| formula | space group | functional | result |
|---|---|---|---|
| BaCa2Ge4 | Immm, No. 71 | r2SCAN | average volume per atom 26.1 Å³ per atom |
| Ba8RhPt2Zn | P2/m, No. 10 | r2SCAN | Ba 5d partial density of states at the Fermi level per eV per Ba atom 0.49; Rh 4d partial density of states at the Fermi level per eV per Rh atom 0.11; Pt 5d partial density of states at the Fermi level per eV per Pt atom 0.050; Zn 3d partial density of states at the Fermi level per eV per Zn atom 0.002 |